FePd3Cu in Cmcm, (100) facet, 5.8 Å film; r²SCAN+rVV10; net magnetization 0.9 μB per atom
Ca3Au2AgIn3 in P-62m, (10-10) facet, 20.5 Å film; HSE06 (remark: doubtful); density of states within about 0.2 eV of the Fermi energy 0.371 states/eV per atom
Ca2AgCu2 in C2/c, (010) facet, 8.4 Å film; r2SCAN; surface energy γ 0.8 J/m2
SrCa2Te3 in Immm, (001) facet, 20.4 Å film; PBEsol; CBM depth below vacuum 3.2 eV